Relaxed structures from a DFT study of Si in place of Hf at the 180° domain wall on (010) in polar orthorhombic (Pca21) HfO2

They can include metastable forms and reference structures, such as a clean host or a free molecule. Learned potentials proposed many of the starting structures, and made any amorphous part.

The defect with the wall at one place (Hf71O144Si), relaxed in r2SCAN+rVV10:
216
Lattice="5.013 5.2835 0 -5.013 5.2835 0 -0.0003 0.0006 45.7953" pbc="T T T"
O -1.281 1.656 0.051
O -1.28 6.939 0.051
O 1.299 3.702 0.225
O 1.299 8.985 0.225
Hf -2.449 5.282 1.196
Hf 2.564 5.282 1.196
Hf 0.177 2.379 1.32
Hf 0.177 7.663 1.32
O -0.662 5.813 2.23
O 4.351 5.813 2.23
O -3.185 6.982 2.332
O 1.827 6.982 2.332
O -0.73 3.237 2.891
O -3.213 4.355 2.885
O 1.8 4.355 2.885
O -0.73 8.521 2.891
Hf 0.067 4.983 3.915
Hf 0.066 10.267 3.915
Hf -2.447 2.656 3.963
Hf -2.447 7.939 3.963
O -1.174 1.287 4.941
O -1.174 6.57 4.941
O -3.687 6.326 4.96
O 1.327 6.326 4.96
O 1.323 3.696 5.315
O -1.177 3.925 5.301
O 1.323 8.98 5.315
O -1.177 9.208 5.301
Hf 0.081 2.315 6.317
Hf -2.426 5.291 6.317
Hf 2.587 5.291 6.317
Hf 0.081 7.599 6.317
O -0.621 5.829 7.317
O 4.392 5.829 7.317
O -3.125 7.064 7.317
O 1.888 7.064 7.317
O -0.62 3.188 8.017
O -3.124 4.418 8.018
O 1.889 4.418 8.018
O -0.62 8.472 8.017
Hf -2.419 2.647 9.018
Hf 0.086 4.953 9.016
Hf -2.419 7.931 9.018
Hf 0.086 10.237 9.016
O -1.164 1.261 10.014
O -3.67 6.334 10.013
O 1.343 6.335 10.013
O -1.164 6.545 10.013
O 1.343 3.694 10.392
O -1.162 3.901 10.392
O 1.343 8.977 10.392
O -1.162 9.185 10.392
Hf 0.095 2.303 11.384
Hf -2.413 5.285 11.386
Hf 2.6 5.286 11.386
Hf 0.095 7.587 11.384
O -0.598 5.814 12.382
O 4.413 5.815 12.385
O -3.107 7.054 12.384
O 1.905 7.054 12.384
O -0.595 3.172 13.091
O -3.099 4.408 13.091
O 1.912 4.409 13.091
O -0.596 8.456 13.09
Hf -2.4 2.634 14.088
Hf 0.106 4.941 14.084
Hf -2.4 7.92 14.087
Hf 0.106 10.223 14.086
O -1.144 1.25 15.089
O -3.652 6.322 15.084
O 1.362 6.321 15.083
O -1.145 6.533 15.079
O 1.362 3.68 15.46
O -1.142 3.889 15.46
O 1.361 8.961 15.457
O -1.144 9.177 15.463
Hf 0.113 2.297 16.455
Hf -2.391 5.272 16.452
Hf 2.613 5.272 16.457
Hf 0.112 7.574 16.456
O -0.588 5.803 17.454
O 4.407 5.823 17.48
O -3.098 7.034 17.456
O 1.911 7.035 17.465
O -3.09 4.378 18.139
O -0.593 8.449 18.149
O -0.575 3.16 18.165
O 1.93 4.394 18.154
Hf 0.136 10.198 19.136
Hf -2.358 2.612 19.157
Hf 0.134 4.945 19.167
Hf -2.39 7.9 19.156
O -3.633 6.281 20.132
O 1.402 6.29 20.18
O -1.11 6.556 20.161
O -1.107 1.266 20.264
O 1.367 3.647 20.505
O -1.131 3.928 20.521
O 1.38 8.916 20.48
O -1.114 9.19 20.537
Hf -2.426 5.26 21.508
Hf 2.676 5.269 21.549
Hf 0.123 7.614 21.547
Hf 0.134 2.313 21.588
O -3.094 7.047 22.46
O -0.734 5.917 22.593
O 1.859 6.973 22.571
O 4.423 5.759 22.79
O 1.798 4.322 23.087
O -3.357 4.373 23.095
O -0.721 3.2 23.174
O -0.583 8.505 23.264
Si 0.215 10.102 24.045
Hf 0.171 5.007 24.111
Hf -2.464 2.655 24.238
Hf -2.453 7.934 24.159
O -3.909 6.108 24.928
O 3.845 4.465 25.222
O 1.214 6.362 25.212
O -1.337 4.363 25.341
O 1.163 8.974 25.368
O 1.258 3.625 25.457
O -1.496 6.972 25.676
O -1.438 1.754 25.763
Hf -2.733 5.368 26.527
Hf 2.479 5.378 26.565
Hf -0.237 8.261 26.694
Hf -0.257 3.066 26.773
O -4.458 4.821 27.601
O 0.621 4.851 27.612
O -1.941 3.711 27.737
O 3.123 3.668 27.668
O 0.669 2.111 28.262
O -1.885 6.287 28.259
O 3.137 6.28 28.308
O 0.649 7.429 28.283
Hf -0.123 0.372 29.314
Hf 2.403 2.694 29.325
Hf -0.139 5.666 29.284
Hf 2.384 7.98 29.357
O 1.125 4.063 30.313
O -1.373 4.305 30.347
O 3.637 4.298 30.33
O 1.122 9.356 30.325
O 1.134 1.432 30.677
O -1.369 1.649 30.709
O 1.124 6.71 30.683
O -1.375 6.941 30.691
Hf -0.116 3.033 31.697
Hf -2.629 5.341 31.697
Hf 2.38 5.336 31.691
Hf -0.124 8.31 31.702
O -1.925 3.563 32.698
O 3.087 3.561 32.694
O -4.429 4.796 32.695
O 0.588 4.795 32.697
O 0.592 2.15 33.396
O -1.912 6.203 33.397
O 3.093 6.198 33.398
O 0.589 7.436 33.399
Hf -0.11 0.382 34.397
Hf 2.399 2.684 34.397
Hf -0.107 5.664 34.4
Hf 2.4 7.967 34.395
O 1.149 4.067 35.394
O -1.356 4.276 35.394
O 3.657 4.275 35.393
O 1.149 9.35 35.393
O 1.149 1.423 35.77
O -1.358 1.635 35.77
O 1.149 6.706 35.772
O -1.358 6.918 35.771
Hf -0.1 3.015 36.767
Hf -2.608 5.322 36.764
Hf 2.406 5.321 36.764
Hf -0.099 8.299 36.766
O -1.902 3.551 37.766
O 3.111 3.551 37.766
O -4.407 4.78 37.768
O 0.607 4.779 37.769
O 0.607 2.139 38.467
O -1.902 6.187 38.467
O 3.111 6.187 38.467
O 0.606 7.423 38.467
Hf -0.095 0.37 39.466
Hf 2.411 2.677 39.465
Hf -0.095 5.653 39.466
Hf 2.411 7.961 39.465
O 1.164 4.043 40.483
O -1.337 4.272 40.47
O 3.676 4.272 40.47
O 1.164 9.327 40.483
O 1.159 1.398 40.844
O -1.342 1.642 40.824
O 1.159 6.681 40.844
O -1.342 6.926 40.825
Hf -2.581 5.313 41.819
Hf 2.432 5.313 41.819
Hf -0.081 2.985 41.868
Hf -0.081 8.269 41.868
O -1.813 3.615 42.901
O 3.2 3.615 42.901
O -4.297 4.73 42.894
O 0.716 4.73 42.895
O -1.844 6.27 43.453
O 3.169 6.27 43.453
O 0.646 2.156 43.555
O 0.646 7.439 43.555
Hf -0.194 0.305 44.462
Hf -0.194 5.589 44.462
Hf 2.434 2.686 44.586
Hf 2.434 7.969 44.586
O -1.312 4.265 45.561
O 3.701 4.265 45.561
O -3.751 6.311 45.733
O 1.262 6.311 45.733
